Calculated properties

monoclinic Cu4Zn2Sn2SeS3Te4 (Cm, no. 8) by DFT (r2SCAN) => mixing energy relative to Cu2ZnSnSe2Te2 and Cu2ZnSnS2Te2 in the Fmm2 structure 0.224 meV/atom